Simulation summary

Pd$_{5}$Ag$_{7}$ (No. 12), (100) surface, 12.9 Å film / optPBE-vdW / WF 5.07 eV
MoIrAl, (001) slab, about 11 Å thick ({10-10} on the underlying hexagonal axes), with Ge for the outermost Al / PBEsol / WF 5.10 eV
TaNbW2 (Fm-3m), (110) surface, 9.1 Å film / HSE06 / WF 4.87 eV
MgYAl4 (Immm), (100) surface, 4.5 Å film / MS-B86bl / WF 4.00 eV
Hf$_{3}$Te (No. 82), (110) surface, 7.9 Å film / r2SCAN / WF 3.83 eV
LaPdAuIn (R3m), (11-20) surface, 4.7 Å film / r2SCAN / WF 2.98 eV
chromium metal (No. 229), (311) surface, 3.8 Å film / r2SCAN (remark: doubtful) / WF 3.76 eV; vs measured: Cr (bcc, Im-3m): work function = 4.45 eV
InNiBi (No. 216), (110) surface, 11.2 Å film / optPBE-vdW / WF 4.38 eV